Simulation summary

We ran r²SCAN on hcp Ru (21-31) twin boundary, Mo segregant (segregation site: most compressed Ru, boundary area per solute atom = 0.93 nm²) (remark: this method missed its lab check) and found that its E_seg vs. substitutional solute in bulk Ru (E_seg < 0: segregation favored) is 0.09 eV.
We ran PBE0-D3(BJ) on r²SCAN+rVV10 geometries on the reaction Si-O + H2O → Si-OH + H-O of one molecule with one Si-O bond in a-CaMgSi2O6 (scission of one typical 1.59 Å bond, first shell of attacked Si: 4 O, of departing O: 1 Si + 2 Ca, O-centered angles involving this bond 129° and 130°) (remark: not checked against measurements; a learned potential made the glass; other bonds change too; the search is unsure in glasses with a metal) and found that its insertion energy of the intact molecule from the gas phase to a site beside the bond in the empty glass is -0.91 eV.
When a 6-atom Ta cluster on bare β-Mo2N(001) (adsorption only, no surface reaction) is calculated with RPBE (remark: the same calculation in r2SCAN+rVV10 missed its lab check; a larger cell may hold a lower, longer shape; rests on an intact structure that is metastable against reacting with the surface), the energy of the heaped or upright form less the flat-lying form is 0.35 eV.
When the transition state of the gas-phase abstraction Ni(tmeda)Cl2 + H → Ni(tmeda)Cl + HCl (doublet path; tmeda: tetramethylethylenediamine) is calculated with ωB97X-D3(BJ), the breaking nickel–chlorine bond distance is 2.43 Å, the order of the breaking nickel-chlorine bond from Mayer analysis is 0.42, the interatomic distance R(H-Cl) of the incipient bond is 1.43 Å and the Mayer bond order of the incipient H···Cl bond is 0.62.
When the surface reaction AlFI3_ads → AlI3_ads + F_ads on IrAl(110), Al/Ir termination is calculated with RPBE//rev-vdW-DF2 (remark: a bond is so stretched that an adsorbate may be little more than its pieces; the barrier may be far too high, as the path may not begin at the reactant's lowest pose; only an estimate, as no saddle converged), the activation energy from the adsorbed reactant is 1.74 eV.
We ran r²SCAN on a regular O atom near the interface of amorphous HfO2 on amorphous In3GaZn2O8 (0.5 Å into the amorphous In3GaZn2O8 from interface 1, total charge +1, reaction: O-H → H on another O, sought towards the channel's middle) (remark: one path at one site in one model; the reactants have a lower arrangement; not checked against measurements) and found that its activation energy of the forward reaction is 0.15 eV and its energy change of the reaction (products minus reactants) is -0.46 eV.
When the gas-phase reaction NbH3Cp2 → NbHCp2 + H2 is calculated with PBE0-D3(BJ) (remark: not checked against measurements), the heat of reaction, ΔH, at 298 K is 90.3 kJ mol⁻¹ and the entropy change on reaction at a temperature of 298 K and a pressure of 1 bar is 143 J/(mol K).
We ran PBEsol on polar orthorhombic Hf0.5Zr0.5O2 (space group Pca2_1) with 6.25% of the cations replaced by Sc and 6.25% by Ta (σ = 0, single SQS configuration, Hf14Zr14Sc2Ta2O64) and found that its direction-averaged clamped-strain static permittivity is 24.6, its εa at fixed strain (static, long axis) is 21.7, its static dielectric constant along b at fixed strain is 27.2 and its εc at fixed strain (static, polar axis) is 25.0.
We ran DLPNO-CCSD(T)/CBS//B3LYP-D4 plus ωB97M-V/SMD solvation on the aqueous cleavage of the Si-C bond of SiF3-CH3 (a cluster model of a low-k organosilicate) by HF2⁻ (2 further explicit waters, etchant at 1 mol/L, associative path) (remark: this method missed its lab check; the change with temperature is unreliable) and found that its log10 of the per-bond transition state theory rate in s⁻¹ at 80 °C in 1 M etchant is -7.5.
We ran rev-vdW-DF2 on pseudomorphic iridium on a bare ZrN (100) surface (remark: the same calculation in r2SCAN+rVV10 missed its lab check on wetting; a stack has a lower form in a 2×2 cell) and found that its per-atom energy of added monolayer 2 with the unstrained bulk metal as zero is 0.55 eV and its per-atom energy of added monolayer 3 with the unstrained bulk metal as zero is -0.12 eV.
When a surface Ru atom (bonded to H, 6 Al and 4 Ru, and to 2 C and Pt of the adsorbate; 0.5 Å above the adsorbate-free surface's top heavy atom) beside intact adsorbed Pt(MeCp)Me3 on clean (110)-oriented RuAl surface (1.00 nm⁻² coverage) is calculated with r²SCAN ΔSCF on r²SCAN+rVV10 geometries (remark: its lab check passed, but had no case like this; partly dissociated, with a bond stretched by over 18%; its calibration, in a metal, may not carry over; at best metastable, as a reacted form is lower), the ruthenium 3d5/2 electron binding energy below the Fermi level after calibration against a single experimental peak is 279.38 eV.
We ran r²SCAN on an O atom (bonded to 1 Ga and 3 Zn; 2.61 Å from the defect) at an O vacancy (charge 0; the missing O was bonded to 1 Ga and 3 Zn; nearest metals Zn at 1.3 Å, Zn at 1.6 Å, Zn at 1.8 Å, Ga at 2.3 Å and Zn at 3.3 Å) in amorphous Ga-Zn-O with Ga:Zn = 1:5 (remark: such values missed their lab check; a learned potential made the glass) and found that its ¹⁷O quadrupole coupling C_Q (eQV_zz/h) is -3.20 MHz and its EFG asymmetry parameter η is 0.17.
When an isolated pair of neutral Li and C atoms (lowest electronic state found, head-on collision, by centre-of-mass energy) is calculated with scalar-relativistic PBE0 (remark: not checked against measurements), the classical turning point at 1 eV is 1.268 Å, the classical turning point at 3 eV is 1.171 Å, the classical turning point at 10 eV is 0.917 Å, the classical turning point at 30 eV is 0.639 Å, the classical turning point at 100 eV is 0.4191 Å and the classical turning point at 300 eV is 0.2662 Å.
When the etch step (*Si)SiBr3 → *SiBr + SiBr2(g) (SiBr2 leaving; once the site has reacted with 2 HBr) on Si(100)-(2×1), with one Br on each dimer atom (1.18 nm² cell) is calculated with HSE06-D3(BJ)//r²SCAN+rVV10 with a ωB97M-V cluster correction (remark: not checked against measurements; includes the strain of a crowded layer), the reaction energy with the adsorbed products as the final state is 0.03 eV.
We ran r²SCAN+rVV10 on the reaction [S]* + Ta(NMe2)5 → NMe2* + [S]Ta(NMe2)4 (Ta(NMe2)5 = pentakis(dimethylamido)tantalum) at a full inhibitor layer of butanethiol (bound by BuSH → C4H9* + S* + ½ H2; 2.7 per nm²) on clean W(110) surface (1.48 nm² supercell) and found that its length of the reacting Ta–S bond in the transition-state structure is 3.81 Å, its length of the reacting Ta–N bond in the transition-state structure is 2.66 Å and its length of the reacting N–W bond in the transition-state structure is 2.41 Å.
When an indium–vacancy defect pair (In_Hf–V_O) in monoclinic HfO2 (No. 14) (charge +1, on the O site with 3 Hf at 2.04 to 2.14 Å, atom: Hf with 6 O at 2.02 to 2.15 Å, 2.3 Å from the defect) is calculated with PBEsol ΔSCF on r²SCAN geometries (remark: such values missed their lab check, which had only other elements; the frozen core may make Hf's shifts 10 to 20% too large), the EB(Hf 4f) − EB(Hf 4f, perfect crystal) is 0.39 eV.
We ran HSE06 + Boltzmann transport with a constant mean free path on tetragonal LaCuAl3 (No. 107) (r²SCAN geometry) (remark: not checked against measurements) and found that its orbital MR (B ⊥ I, Bλ = 100 T nm, three-axis average) is 0.82 %, its orbital MR (B ⊥ I, Bλ = 1000 T nm, three-axis average) is 27 %, its longitudinal Lorentz-force magnetoresistance Δρ/ρ0 (three-axis mean, B × mean free path = 100 T nm) is 0.39 % and its longitudinal Lorentz-force magnetoresistance Δρ/ρ0 (three-axis mean, B × mean free path = 1000 T nm) is 12 %.
When electron-impact ion-pair formation from gas-phase HfOF2 giving HfOF⁺ and F⁻ is calculated with PBE0-D3(BJ)//ωB97X-D3(BJ) (remark: not checked against measurements), the thermochemical threshold at 0 K is 10.78 eV.
We ran r²SCAN on diffusion of the Al vacancy along the Σ9 (221)[1-10] symmetric tilt grain boundary in CsCl-type NiAl (remark: not checked against measurements) and found that its migration energy along [1-10] is 1.39 eV, its migration energy along [11-4] is 1.75 eV, its minimum migration barrier over directions, relative to the bulk value is -0.60 eV and its migration barrier in the easiest direction minus the bulk's, plus the segregation energy is -0.90 eV.
When a single Cu adatom on bare cubic TaN(100), distorted is calculated with rev-vdW-DF2 (remark: the saddle is unconfirmed; a soft, vacancy-free slab, unlike the real crystal), the d_min(adatom–N) at the saddle point of the lowest-energy hopping path is 2.06 Å, the adatom z coordinate at the saddle point of the easiest hop, with the clean surface's topmost atom at z = 0 is 1.51 Å, the Bader charge at the transition state for the most favourable hop is -0.19 e and the magnitude of the Hirshfeld atomic spin population N↑ − N↓ of the adatom at the easiest hop's saddle point is 0.00 μ_B.
We ran rev-vdW-DF2 on the TS geometry for migration of atomic hydrogen into Ir(111) (H coverage 1.7 atoms/nm², between the most stable surface site and the most stable subsurface site up to 2.15 Å deep) and found that its H height above the topmost atoms of the clean surface is -1.20 Å, its shortest d(H–Ir) is 1.63 Å and its Bader effective charge of H is -0.03 e.
We ran r²SCAN+rVV10//rev-vdW-DF2 on *RhCl(CO)2 + *Al → *Rh(CO)2 + *AlCl on Rh(211) (remark: the same calculation in rev-vdW-DF2 missed its lab check; a lower path, on which other bonds change too, may exist; the slab's lower magnetic state isn't used) and found that its activation barrier with respect to the separately adsorbed reactants is 0.38 eV.
We ran transition-state theory on ωB97M-V//r²SCAN+rVV10 on the reaction O-H* + Si(nPr)Cl3 → O-Si(nPr)Cl2* + HCl (Si(nPr)Cl3 = trichloro(propyl)silane) on methyl-terminated amorphous SiO2 with residual OH (2.8 Si-CH3 and 1.4 OH per nm²), a model of SiOCH (1.45 nm² supercell, gas pressure 10 Pa) (remark: r2SCAN+rVV10 missed its lab check on sticking probabilities; one patch of a glass that a learned potential made; the slab may have a lower form) and found that its log10 of the net rate per site in s⁻¹ at 150 °C, ignoring competing reactions is -7.9, its log10 of the net rate per site in s⁻¹ at 250 °C, ignoring competing reactions is -6.8, its log10 of the net rate per site in s⁻¹ at 350 °C, ignoring competing reactions is -6.1 and its log10 of the net rate per site in s⁻¹ at 450 °C, ignoring competing reactions is -5.6.
We ran rev-vdW-DF2 on the Al–Cl scission step Al(CH3CH(CH2)CH3)Cl(a) → Al(CH3CH(CH2)CH3)(a) + Cl(a) on the γ-TiAl(110) slab with Al termination and found that its Al-Cl bond length in the transition state (breaking bond) is 3.47 Å, its absolute value of the transition-state imaginary frequency, frozen slab is 28 1/cm, its net QTAIM charge on the adsorbate in the transition state is -0.90 e and its ZPE correction to the forward barrier is 0.00 eV.